Calculated properties

| Formula | Symmetry | Case | Theory | Remark | Result |
|---|---|---|---|---|---|
| MoO2(acac)2/NH3 thermal ALD process for Mo on Mo(111) | - | doses: 10 Pa for 2 s then 100 Pa for 10 s, with 5 s purges, acac: acetylacetonate | a mean-field microkinetic model on optB88-vdW//rev-vdW-DF2 (worse than guessing on published processes) | this model missed its lab check; the precursor already loosens a ligand as it lands; the model has no sink for the precursor's carbon, so any that stays limits growth; saturation is unsure, as dense layers rebuild the surface; no growth of Mo, with solid C favoured; that may be false, as this functional puts deposition too far uphill | net number of Mo atoms deposited per unit area per cycle at 100 °C 0.00 atoms/nm²; net number of Mo atoms deposited per unit area per cycle at 200 °C 0.00 atoms/nm²; net number of Mo atoms deposited per unit area per cycle at 400 °C 0.00 atoms/nm² |
| O interstitial near the SiO2/Si(001) interface (model 3) | - | interface 1, depth 2.4 Å (a-SiO2), coordinated by 2 Si at charge 0 and by 2 Si at charge -2, EF = Si VBM, O2 reference molecules | r²SCAN | one site in one model; the defect moves or rebonds away from this site; not checked against measurements | E^f (q = 0) 1.19 eV |
| single F-for-O substitution in an amorphous oxide with cation composition In:Ga:Zn = 4:1:1 | - | O site originally coordinated by four In atoms at 2.12, 2.15, 2.17 and 2.20 Å | DD-PBE0 | a learned potential made the glass; not checked against measurements; one site in one model | Fermi level, counted upwards from the conduction band minimum, at which the ion takes two electrons and parts into a neutral O vacancy and a distant ion (charge +1) 0.63 eV |
| amorphous InGaO_x (In/Ga = 1/2) | - | O atom (neighbours Ga at 1.82 Å (which has 5 O), Ga at 1.89 Å (5 O), Ga at 2.04 Å (5 O)), sample 3, generated by quenching, no defect introduced, smeared by 1 eV, energy axis anchored to the peak position measured for ZnO | LAK with a full core hole on r2SCAN geometries | not checked against measurements; a learned potential made the glass | O K-edge peak absorption cross section (single peak) 1.45 Mb |
| fluorinated m-HfO2(-111) slab with 18.3 F atoms per nm² of surface | - | surface Hf atom (bonded to 4 F and 4 O; 2.3 Å below the adsorbate-free surface's top heavy atom) beside intact adsorbed N2H4, surface concentration Γ = 0.76 nm⁻² | r2SCAN ΔSCF on r2SCAN+rVV10 geometries | its lab check passed, but had no case like this; the surface is metastable, as it has a lower form; a bond of the surface opens; less sure for a transition metal in a compound | XPS chemical shift of Hf 4f7/2 from the substrate component 0.95 eV; initial-state contribution to the substrate-referenced hafnium 4f7/2 binding-energy shift 0.66 eV; final-state (screening) contribution to the Hf 4f7/2 binding energy shift from the substrate line 0.29 eV |
| the reaction AlI3* → AlI2* + I* on Al-terminated Al3Ti(110) precovered with 17.1 Al per nm² | - | 1.4 nm² cell | harmonic transition-state theory on r2SCAN+rVV10//rev-vdW-DF2 | the same calculation in rev-vdW-DF2 missed its lab check on clean surfaces' barriers; may be too fast, as any rise to the separated fragments isn't counted | base-10 logarithm of the reactive sticking coefficient at 300 °C 0.0 |
| added Re atom in a-Ni55W45 | - | largest interstitial voids as initial sites, relaxed, arithmetic mean over sites | RPBE on r2SCAN geometries | the same calculation in r2SCAN missed its lab check; a learned potential made the glass; other atoms move most in some hops; single hops understate the barrier to diffusion | single-hop diffusion barrier, easiest hop 2.39 eV |
| sodium-doped HfO2, monoclinic P21/c polymorph, 6.25% cation-site substitution, 4.69% of O sites vacant as compensation | - | zero stress, one Hf30Na2O61 special quasirandom structure (SQS) | HSE06 on r2SCAN+rVV10 geometries | not checked against measurements | top of the occupied states relative to that of the polar Pca2_1 phase, anion-aligned 0.05 eV; CBM position referenced to the CBM of the polar Pca21 phase, using anion alignment -0.28 eV |
| HfC | #225 | Pt diffusion by exchange with a vacancy, substitutional on the C site, paired with V_C | r²SCAN | this method missed its lab check | activation energy of diffusion at a fixed vacancy concentration 3.88 eV |
| interstitial C near the interface of SiO2 on the polar faces of 4H-SiC (model 3) | - | 5.4 Å into the 4H-SiC from interface 2, the C face, (000-1), of 4H-SiC against SiO2, bonded to 1 C + 2 Si at charge +2, bonded to 4 Si at charge -2 | HSE | one site in one model; this method missed its lab check | isotropic hyperfine constant a_iso for C-13 on the atom carrying the most spin, charge state -1 41.6 MHz |
| 5-layer stack of H-MoTe2 in AbA BcB AbA BcB AbA stacking | - | registry given bottom first, anions in caps | rev-vdW-DF2 | not checked against measurements; sensitive to the choice of valence shells | per-interface interlayer cohesive energy 22.83 meV/Å² |
| wurtzite Al0.67Sc0.33N co-doped with Ca (2.08% of cation sites) and Ti (2.08% of cation sites) | - | zero stress, single Al30Sc16TiCaN48 SQS, lowest-energy unconstrained switching path found, 48 f.u. reversed | HSE06 on r2SCAN+rVV10 geometries | not checked against measurements | polarization switching barrier 64.9 meV per formula unit |